Relaxed structures from a DFT study of HCOOH adsorbed on Mo(321) precovered with 9.0 CO per nm²

They can include metastable forms and reference structures, such as a clean host or a free molecule. Learned potentials proposed many of the starting structures, and made any amorphous part.

A slab (C11H2Mo66O12), relaxed in rev-vdW-DF2 with the first 30 atoms held:
91
Lattice="9.9571 0 0 -1.9914 11.1768 0 0 0 25" pbc="T T F"
Mo 0 0 6
Mo 7.966 1.863 6
Mo 5.974 3.726 6
Mo 3.983 5.588 6
Mo 1.991 7.451 6
Mo 0 9.314 6
Mo 2.987 0.532 6.841
Mo 0.996 2.395 6.841
Mo 8.961 4.258 6.841
Mo 6.97 6.121 6.841
Mo 4.978 7.983 6.841
Mo 2.987 9.846 6.841
Mo 5.974 1.065 7.683
Mo 3.983 2.927 7.683
Mo 1.991 4.79 7.683
Mo 0 6.653 7.683
Mo 7.966 8.516 7.683
Mo 5.974 10.379 7.683
Mo 8.961 1.597 8.525
Mo 6.97 3.46 8.525
Mo 4.978 5.322 8.525
Mo 2.987 7.185 8.525
Mo 0.996 9.048 8.525
Mo -0.996 10.911 8.525
Mo 3.983 0.266 9.366
Mo 1.991 2.129 9.366
Mo 0 3.992 9.366
Mo 7.966 5.854 9.366
Mo 5.974 7.717 9.366
Mo 3.983 9.58 9.366
Mo 6.983 0.773 10.192
Mo 5.008 2.646 10.2
Mo 3.003 4.502 10.181
Mo 0.99 6.392 10.182
Mo -1.01 8.269 10.197
Mo 6.96 10.11 10.2
Mo 0.03 1.302 11.03
Mo 6.026 5.058 11.034
Mo 4.028 6.914 11.028
Mo 2.006 8.777 11.028
Mo 0.005 10.631 11.028
Mo 8.031 3.187 11.093
Mo 3.002 1.844 11.928
Mo 1.037 3.731 11.921
Mo -0.94 5.612 11.883
Mo 7.026 7.435 11.92
Mo 4.995 9.275 11.896
Mo 3.009 11.121 11.912
Mo 6.012 2.305 12.658
Mo 4.107 4.209 12.679
Mo 2.128 6.055 12.674
Mo 0.093 7.924 12.733
Mo 8 0.486 12.842
Mo 7.962 9.821 12.761
Mo 9.048 2.904 13.475
Mo 1.037 1.112 13.569
Mo 7.073 4.72 13.689
Mo 5.104 6.616 13.702
Mo 2.986 8.434 13.668
Mo 0.931 10.368 13.654
Mo 5.828 9.05 14.327
Mo 3.802 10.895 14.307
Mo 4.078 1.847 14.389
C 5.491 3.575 14.44
Mo -0.058 5.483 14.386
C 3.382 5.488 14.412
C 1.289 7.294 14.411
C -0.747 9.297 14.417
Mo 1.973 3.747 14.479
Mo 7.908 7.483 14.505
C 7.765 1.156 14.743
C 8.185 4.399 15.292
C 1.739 10.992 15.302
C 0.984 1.974 15.354
C 6.111 6.579 15.425
O 5.052 3.222 15.591
O 3.026 5.115 15.593
O 0.947 6.856 15.573
O -1.008 8.871 15.644
C 3.354 8.568 15.655
O 7.695 1.452 15.894
O 4.476 0.407 16.134
O 1.237 2.659 16.334
O 8.877 4.5 16.29
O 6.054 9.792 16.277
O 6.831 6.795 16.401
O 3.433 8.533 16.816
H -1.597 9.81 16.776
C 6.582 10.229 17.317
O 7.858 10.28 17.533
H 5.961 10.608 18.141

A slab (C11H2Mo66O12), relaxed in rev-vdW-DF2 with the first 30 atoms held:
91
Lattice="9.9571 0 0 -1.9914 11.1768 0 0 0 25" pbc="T T F"
Mo 0 0 6
Mo 7.966 1.863 6
Mo 5.974 3.726 6
Mo 3.983 5.588 6
Mo 1.991 7.451 6
Mo 0 9.314 6
Mo 2.987 0.532 6.841
Mo 0.996 2.395 6.841
Mo 8.961 4.258 6.841
Mo 6.97 6.121 6.841
Mo 4.978 7.983 6.841
Mo 2.987 9.846 6.841
Mo 5.974 1.065 7.683
Mo 3.983 2.927 7.683
Mo 1.991 4.79 7.683
Mo 0 6.653 7.683
Mo 7.966 8.516 7.683
Mo 5.974 10.379 7.683
Mo 8.961 1.597 8.525
Mo 6.97 3.46 8.525
Mo 4.978 5.322 8.525
Mo 2.987 7.185 8.525
Mo 0.996 9.048 8.525
Mo -0.996 10.911 8.525
Mo 3.983 0.266 9.366
Mo 1.991 2.129 9.366
Mo 0 3.992 9.366
Mo 7.966 5.854 9.366
Mo 5.974 7.717 9.366
Mo 3.983 9.58 9.366
Mo 6.973 0.787 10.204
Mo 5.003 2.64 10.201
Mo 3.015 4.492 10.183
Mo 0.991 6.378 10.18
Mo -1.005 8.277 10.191
Mo 6.959 10.125 10.2
Mo 0.023 1.301 11.041
Mo 4.027 6.924 11.02
Mo 2.011 8.779 11.033
Mo 0.011 10.633 11.036
Mo 8.022 3.176 11.084
Mo 6.04 5.053 11.075
Mo 2.982 1.837 11.944
Mo 1.019 3.707 11.921
Mo -0.952 5.62 11.853
Mo 7.039 7.465 11.896
Mo 4.995 9.278 11.896
Mo 3.012 11.118 11.92
Mo 4.051 4.234 12.631
Mo 2.118 6.039 12.648
Mo 5.963 2.344 12.733
Mo 0.118 7.933 12.715
Mo 7.981 0.508 12.848
Mo 7.959 9.815 12.767
Mo 9.018 2.95 13.502
Mo 7.003 4.723 13.548
Mo 1.001 1.084 13.589
Mo 5.111 6.601 13.698
Mo 3 8.398 13.69
Mo 0.948 10.373 13.666
Mo -0.142 5.471 14.335
Mo 5.832 9.049 14.327
Mo 3.819 10.868 14.303
Mo 4.074 1.903 14.436
Mo 2.07 3.644 14.447
C 3.426 5.543 14.441
C 1.302 7.248 14.418
C -0.764 9.28 14.411
Mo 7.956 7.388 14.477
C 5.747 3.513 14.636
C 7.802 1.117 14.769
C 1.768 11.045 15.286
C 0.945 1.977 15.356
C 6.129 6.569 15.403
O 3.016 5.105 15.57
O 0.942 6.826 15.569
O -1.004 8.814 15.629
O 5.106 3.285 15.689
C 3.288 8.606 15.682
O 7.749 1.378 15.928
C 8.874 4.537 15.88
O 4.545 0.466 16.094
O 1.218 2.644 16.342
O 6.092 9.708 16.295
O 6.861 6.701 16.382
O 3.358 8.595 16.843
H -1.568 9.713 16.799
O 8.425 4.123 16.867
C 6.613 10.123 17.347
O 7.889 10.166 17.569
H 5.988 10.486 18.175

A slab (C11H2Mo66O12), relaxed in rev-vdW-DF2 with the first 30 atoms held:
91
Lattice="9.9571 0 0 -1.9914 11.1768 0 0 0 25" pbc="T T F"
Mo 0 0 6
Mo 7.966 1.863 6
Mo 5.974 3.726 6
Mo 3.983 5.588 6
Mo 1.991 7.451 6
Mo 0 9.314 6
Mo 2.987 0.532 6.841
Mo 0.996 2.395 6.841
Mo 8.961 4.258 6.841
Mo 6.97 6.121 6.841
Mo 4.978 7.983 6.841
Mo 2.987 9.846 6.841
Mo 5.974 1.065 7.683
Mo 3.983 2.927 7.683
Mo 1.991 4.79 7.683
Mo 0 6.653 7.683
Mo 7.966 8.516 7.683
Mo 5.974 10.379 7.683
Mo 8.961 1.597 8.525
Mo 6.97 3.46 8.525
Mo 4.978 5.322 8.525
Mo 2.987 7.185 8.525
Mo 0.996 9.048 8.525
Mo -0.996 10.911 8.525
Mo 3.983 0.266 9.366
Mo 1.991 2.129 9.366
Mo 0 3.992 9.366
Mo 7.966 5.854 9.366
Mo 5.974 7.717 9.366
Mo 3.983 9.58 9.366
Mo 6.987 0.774 10.176
Mo 4.997 2.651 10.182
Mo 2.99 4.514 10.19
Mo 0.988 6.393 10.195
Mo -1.002 8.256 10.2
Mo 6.967 10.102 10.187
Mo 0.041 1.305 11.026
Mo 6.013 5.059 11.035
Mo 4.014 6.901 11.041
Mo 2.015 8.76 11.029
Mo 8.024 3.189 11.085
Mo 0.03 10.619 11.067
Mo 2.971 1.865 11.897
Mo 1.029 3.734 11.934
Mo -0.962 5.601 11.905
Mo 7.005 7.426 11.922
Mo 4.981 9.278 11.892
Mo 3.011 11.143 11.91
Mo 6.045 2.319 12.585
Mo 4.115 4.167 12.707
Mo 2.12 6.064 12.714
Mo 0.061 7.932 12.737
Mo 7.936 9.816 12.723
Mo 8.023 0.47 12.765
Mo 9 2.867 13.501
Mo 1.024 1.06 13.576
Mo 0.914 10.362 13.554
Mo 7.034 4.714 13.711
Mo 5.075 6.614 13.708
Mo 2.928 8.514 13.69
Mo 5.817 9.024 14.299
Mo 3.805 11.008 14.317
Mo 3.983 1.648 14.375
C 5.418 3.458 14.41
C 3.381 5.402 14.423
Mo -0.08 5.48 14.42
C 1.3 7.284 14.431
C -0.769 9.406 14.42
Mo 1.901 3.75 14.499
Mo 7.893 7.502 14.493
C 7.598 1.184 14.611
C 0.817 2.002 15.316
C 8.177 4.342 15.286
C 6.108 6.559 15.423
O 5.032 3.061 15.561
O 3.02 5.052 15.615
O 0.919 6.869 15.592
O -1.055 8.95 15.625
C 3.07 8.959 15.65
O 7.142 1.211 15.742
C 3.314 0.513 15.922
O 5.962 9.741 16.249
O 1.031 2.682 16.309
O 8.857 4.563 16.282
O 6.838 6.788 16.391
O 3.085 9.046 16.815
H -1.695 9.821 16.82
O 0.967 11.153 16.893
C 6.449 10.136 17.327
O 7.715 10.22 17.582
H 5.791 10.449 18.15

A slab (C11H2Mo66O12), relaxed in rev-vdW-DF2 with the first 30 atoms held:
91
Lattice="9.9571 0 0 -1.9914 11.1768 0 0 0 25" pbc="T T F"
Mo 0 0 6
Mo 7.966 1.863 6
Mo 5.974 3.726 6
Mo 3.983 5.588 6
Mo 1.991 7.451 6
Mo 0 9.314 6
Mo 2.987 0.532 6.841
Mo 0.996 2.395 6.841
Mo 8.961 4.258 6.841
Mo 6.97 6.121 6.841
Mo 4.978 7.983 6.841
Mo 2.987 9.846 6.841
Mo 5.974 1.065 7.683
Mo 3.983 2.927 7.683
Mo 1.991 4.79 7.683
Mo 0 6.653 7.683
Mo 7.966 8.516 7.683
Mo 5.974 10.379 7.683
Mo 8.961 1.597 8.525
Mo 6.97 3.46 8.525
Mo 4.978 5.322 8.525
Mo 2.987 7.185 8.525
Mo 0.996 9.048 8.525
Mo -0.996 10.911 8.525
Mo 3.983 0.266 9.366
Mo 1.991 2.129 9.366
Mo 0 3.992 9.366
Mo 7.966 5.854 9.366
Mo 5.974 7.717 9.366
Mo 3.983 9.58 9.366
Mo 6.98 0.785 10.18
Mo 4.996 2.637 10.202
Mo 2.997 4.504 10.189
Mo 0.982 6.391 10.19
Mo -1.004 8.26 10.199
Mo 6.963 10.103 10.171
Mo 8.011 3.174 11.045
Mo 4.013 6.914 11.03
Mo 2 8.78 11.031
Mo 0.011 10.621 11.013
Mo 0.034 1.332 11.092
Mo 6.031 5.051 11.078
Mo 2.985 1.827 11.941
Mo 1.018 3.749 11.887
Mo -0.941 5.592 11.921
Mo 6.997 7.454 11.9
Mo 4.981 9.282 11.897
Mo 3.002 11.127 11.921
Mo 8.006 0.424 12.695
Mo 6.012 2.283 12.691
Mo 4.085 4.197 12.654
Mo 2.119 6.036 12.711
Mo 0.101 7.948 12.704
Mo 7.969 9.815 12.752
Mo 0.984 1.095 13.488
Mo 6.955 4.753 13.539
Mo 0.95 10.393 13.65
Mo 8.934 2.9 13.675
Mo 5.047 6.604 13.722
Mo 2.973 8.479 13.664
Mo 5.78 9.067 14.311
Mo 1.989 3.522 14.381
C 3.322 5.408 14.429
C 1.358 7.277 14.422
C -0.78 9.277 14.4
Mo 3.881 11.014 14.439
C 7.708 1.382 14.549
Mo 4.013 1.88 14.465
C 5.532 3.539 14.465
Mo -0.132 5.611 14.455
Mo 7.943 7.379 14.452
C 1.698 11.02 15.315
C 8.812 3.862 15.392
C 6.101 6.566 15.407
O 7.168 1.069 15.639
O 5.089 3.26 15.624
O 2.965 4.984 15.581
O 0.969 6.911 15.596
C 3.368 8.615 15.638
O -1.003 8.802 15.609
C 1.36 2.156 15.735
O 4.449 0.409 16.157
O 6.209 9.683 16.248
O 8.963 4.563 16.367
O 6.875 6.694 16.358
O 1.028 1.386 16.561
O 3.467 8.597 16.801
H -1.547 9.523 16.981
C 6.592 9.747 17.43
O 7.836 9.725 17.794
H 5.868 9.837 18.254

A slab (C11H2Mo66O12), relaxed in rev-vdW-DF2 with the first 30 atoms held:
91
Lattice="9.9571 0 0 -1.9914 11.1768 0 0 0 25" pbc="T T F"
Mo 0 0 6
Mo 7.966 1.863 6
Mo 5.974 3.726 6
Mo 3.983 5.588 6
Mo 1.991 7.451 6
Mo 0 9.314 6
Mo 2.987 0.532 6.841
Mo 0.996 2.395 6.841
Mo 8.961 4.258 6.841
Mo 6.97 6.121 6.841
Mo 4.978 7.983 6.841
Mo 2.987 9.846 6.841
Mo 5.974 1.065 7.683
Mo 3.983 2.927 7.683
Mo 1.991 4.79 7.683
Mo 0 6.653 7.683
Mo 7.966 8.516 7.683
Mo 5.974 10.379 7.683
Mo 8.961 1.597 8.525
Mo 6.97 3.46 8.525
Mo 4.978 5.322 8.525
Mo 2.987 7.185 8.525
Mo 0.996 9.048 8.525
Mo -0.996 10.911 8.525
Mo 3.983 0.266 9.366
Mo 1.991 2.129 9.366
Mo 0 3.992 9.366
Mo 7.966 5.854 9.366
Mo 5.974 7.717 9.366
Mo 3.983 9.58 9.366
Mo 6.967 0.769 10.204
Mo 4.993 2.633 10.207
Mo 2.985 4.513 10.2
Mo 1.006 6.399 10.186
Mo -0.986 8.254 10.191
Mo 6.951 10.105 10.17
Mo 0.024 1.326 11.007
Mo 5.998 5.05 11.034
Mo 4.003 6.933 11.039
Mo 8.022 3.206 11.058
Mo 2.01 8.793 11.061
Mo 0.019 10.631 11.051
Mo 3.013 1.825 11.924
Mo 1.091 3.753 11.899
Mo -0.928 5.581 11.854
Mo 6.988 7.394 11.876
Mo 4.976 9.299 11.951
Mo 2.987 11.114 11.984
Mo 8.086 0.51 12.727
Mo 6.044 2.273 12.675
Mo 4.1 4.157 12.728
Mo 2.142 6.12 12.717
Mo 0.029 7.915 12.749
Mo 7.915 9.824 12.661
Mo 1.06 1.171 13.536
Mo 8.996 2.938 13.484
Mo 4.944 6.685 13.649
Mo 0.625 10.306 13.643
Mo 6.952 4.648 13.656
Mo 2.915 8.722 13.842
Mo 7.874 7.198 14.228
Mo 6.057 9.104 14.29
Mo 4.139 1.607 14.369
Mo -0.018 5.444 14.382
C 3.387 5.443 14.432
C 5.375 3.508 14.464
Mo 1.933 3.759 14.49
C 1.392 7.382 14.459
C -1.089 9.043 14.483
C 7.902 1.664 14.658
C 2.384 10.648 14.71
Mo 4.433 11.155 14.655
C 8.073 4.667 15.312
C 1.113 1.903 15.387
C 5.886 6.74 15.451
O -0.484 9.698 15.458
O 4.972 3.067 15.6
O 3.015 5.068 15.618
O 0.928 6.9 15.552
O 7.374 1.488 15.784
C 3.424 8.314 15.753
O 4.626 0.111 15.88
O 5.92 10.061 16.2
O 8.759 4.781 16.317
O 1.315 2.611 16.359
H -1.488 10.188 16.462
O 6.211 6.773 16.596
O 3.555 8.172 16.893
C 6.602 10.537 17.154
O 7.877 10.548 17.255
H 6.069 10.995 17.998

A slab (C10Mo66O10), relaxed in rev-vdW-DF2 with the first 30 atoms held:
86
Lattice="9.9571 0 0 -1.9914 11.1768 0 0 0 25" pbc="T T F"
Mo 0 0 6
Mo 7.966 1.863 6
Mo 5.974 3.726 6
Mo 3.983 5.588 6
Mo 1.991 7.451 6
Mo 0 9.314 6
Mo 2.987 0.532 6.841
Mo 0.996 2.395 6.841
Mo 8.961 4.258 6.841
Mo 6.97 6.121 6.841
Mo 4.978 7.983 6.841
Mo 2.987 9.846 6.841
Mo 5.974 1.065 7.683
Mo 3.983 2.927 7.683
Mo 1.991 4.79 7.683
Mo 0 6.653 7.683
Mo 7.966 8.516 7.683
Mo 5.974 10.379 7.683
Mo 8.961 1.597 8.525
Mo 6.97 3.46 8.525
Mo 4.978 5.322 8.525
Mo 2.987 7.185 8.525
Mo 0.996 9.048 8.525
Mo -0.996 10.911 8.525
Mo 3.983 0.266 9.366
Mo 1.991 2.129 9.366
Mo 0 3.992 9.366
Mo 7.966 5.854 9.366
Mo 5.974 7.717 9.366
Mo 3.983 9.58 9.366
Mo 6.963 0.766 10.204
Mo 4.999 2.628 10.206
Mo 2.986 4.512 10.198
Mo 0.999 6.397 10.177
Mo -0.99 8.254 10.183
Mo 6.954 10.104 10.18
Mo 0.023 1.331 11
Mo 6.004 5.057 11.035
Mo 4 6.93 11.027
Mo 0.017 10.632 11.037
Mo 8.023 3.209 11.073
Mo 2.016 8.793 11.057
Mo 2.998 1.82 11.91
Mo 1.077 3.748 11.903
Mo -0.939 5.594 11.87
Mo 6.995 7.403 11.875
Mo 4.988 9.275 11.965
Mo 2.987 11.113 12.024
Mo 8.092 0.514 12.716
Mo 6.034 2.287 12.669
Mo 4.111 4.16 12.701
Mo 2.127 6.095 12.713
Mo 0.052 7.926 12.721
Mo 7.925 9.822 12.688
Mo 1.043 1.158 13.541
Mo 9.003 2.964 13.514
Mo 4.921 6.68 13.641
Mo 0.645 10.326 13.62
Mo 6.948 4.647 13.682
Mo 2.916 8.725 13.816
Mo 7.924 7.218 14.255
Mo 4.049 1.658 14.371
Mo 2.022 3.687 14.426
C 3.365 5.45 14.39
Mo -0.084 5.548 14.419
C 1.382 7.351 14.423
Mo 6.02 9.231 14.392
C 5.416 3.471 14.485
C -1.014 9.071 14.499
Mo 4.515 11.106 14.604
C 8.049 1.58 14.697
C 2.417 10.656 14.659
C 8.06 4.632 15.348
C 5.919 7.053 15.269
C 1.128 1.879 15.4
O -0.349 9.698 15.408
O 4.987 3.062 15.615
O 3.005 5.047 15.575
O 0.968 6.904 15.559
O 4.702 0.167 15.79
O 7.531 1.31 15.806
C 3.403 8.353 15.753
O 6.581 7.764 16.082
O 8.776 4.716 16.333
O 1.341 2.582 16.361
O 3.523 8.219 16.893
